Calculated properties

tetragonal BaCaO₆Ti₂ (P4/mmm) by PBE → formation energy -3.1 eV per atom
hcp metallic silver (P6₃/mmc) by PBE → ρλ along the c-axis 9.012 10⁻¹⁶ Ω m²